When TiCrNiAl in F-43m (+2.4% uniaxial strain along [001], other dimensions held) is calculated with DFT (r2SCAN), the lowest q = 0 optical phonon frequency ν_opt (minus sign if imaginary) is 130.9 cm-1.

We ran DFT-PBEsol on KGaSn in P6_3/mmc and found that its volume is 32.4 Å3/atom.

We ran hybrid DFT (HSE06) on ε-TaN in P-62m (+0.8% biaxial strain parallel to (0001)) and found that its theoretical band gap is 0.00 eV. Measurements on unstrained TaN (ε, hexagonal, P-62m) find a band gap of 0 eV (a metal, no gap).

We ran PET-OMat-S+D3(BJ) (machine-learned potential) on MgZnSnO4 in Imma (remark: without LO-TO splitting) and found that its highest phonon wavenumber at q = 0 (without LO–TO splitting) is 627 cm-1.

When ordered MgHf0.5Zr0.5N2 in P2/m is calculated with DFT (LDA), the E_form is -1.79 eV atom⁻¹.

We ran MACE-MPA-0 (machine-learned potential) on MgPb2SnSe2S2 in P2/m and found that its E_form is -0.66 eV atom⁻¹.

We ran DFT (r2SCAN) on Cs4AuHCl2 in P2/m (uniaxial strain ∥ [010]: +1.5%, transverse dimensions constant) and found that its E(ε) − E(0) is 0.527 meV per atom and its tension-positive uniaxial stress is 0.261 GPa.

We ran BEEF-vdW on PbGeO4 in P2_1/c and found that its Debye temperature derived from elastic moduli is 419.8 K.